Computed values

formula  theory  remark  share of linked metal-oxygen polyhedra that share a corner [%]  share of linked metal-oxygen polyhedra that share an edge [%]  share of linked metal-oxygen polyhedra that share a face [%]
a-InGaZnO_x (In:Ga:Zn = 2:1:1)  r2SCAN  a learned potential made the glass  77  22  0